Simulation summary

BiO2(010) surface (Pnna, No. 52) (half a layer of Bi termination above O, from the bulk band edges) was studied in HSE06, where its ionization potential (IP) equals 6.19 eV.